Simulation summary

formula, symmetry, method, lowest optical phonon frequency [cm-1], maximum zone-center phonon frequency with LO-TO splitting [cm-1], total hyperbolic bandwidth [cm-1], frequency of the softest polar mode [cm-1]
O5Se2, P2_1/c, r2SCAN+D4, 23, 1034, 405, 92